We ran r2SCAN meta-GGA on SrHf(AsO4)2(11-2) surface (C2/m) and found that its surface energy is 0.68 J/m².
We ran r²SCAN+rVV10 on K2ZnZrSe4 (Cm) and found that its density is 4.38 g/cm³, its energy above competing phases is 17 meV/atom and its cohesive energy is 3.92 eV/atom.